{"formula": "Cs2NiI4", "sg": "I4/mmm, No. 139", "xc": "r2SCAN+rVV10", "energy of formation [eV per atom]": -1.13}
{"formula": "Mn3Cu3GeAs2", "sg": "P-62m", "xc": "DFT-r2SCAN", "energy of formation [eV per atom]": -0.20}